Calculated properties

freestanding 2H-phase MoS2 monolayer with one Mo atom replaced by Re under 4% in-plane biaxial tension | r2SCAN+rVV10 (remark: depends on the cell's size; not checked against measurements) | formation energy for charge state q = 0, with μ_Re from hexagonal close-packed Re and μ_Mo from body-centered cubic Mo: 1.65 eV
Co-for-W substitution in a freestanding 2H-phase WSe2 monolayer | HSE06 (remark: a hybrid suits the metal reservoir poorly; not checked against measurements) | formation energy for charge state q = 0, with μ_Co from hexagonal close-packed Co and μ_W from body-centered cubic W: 3.48 eV